DFT results

At the DD-RSH-CAM level, Ta-site Ba in ferroelectric lithium tantalate [R3c] shows a distance from the Ba atom to its nearest neighbour, O (charge +3) of 2.51 Å, a displacement of the Ba atom from the lattice site (charge +3) of 0.39 Å, a distance from the Ba atom to its nearest neighbour, O (charge +1) of 2.41 Å, a displacement of the Ba atom from the lattice site (charge +1) of 0.47 Å, a distance from the Ba atom to its nearest neighbour, O (charge -1) of 2.39 Å and a displacement of the Ba atom from the lattice site (charge -1) of 0.63 Å.

According to HSE, Hf-site Ba in t-hafnium dioxide (remark: this charge state isn't settled) has a distance from the Ba atom to its nearest neighbour, O (charge 0) of 2.49 Å, a displacement of the Ba atom from the lattice site (charge 0) of 0.19 Å, a distance from the Ba atom to its nearest neighbour, O (charge -2) of 2.47 Å, a displacement of the Ba atom from the lattice site (charge -2) of 0.00 Å, a distance from the Ba atom to its nearest neighbour, O (charge -4) of 2.45 Å and a displacement of the Ba atom from the lattice site (charge -4) of 0.03 Å.

At the r²SCAN level, Nb-site Ba in trigonal LN shows a distance from the Ba atom to its nearest neighbour, O (charge -3) of 2.37 Å and a displacement of the Ba atom from the lattice site (charge -3) of 0.39 Å.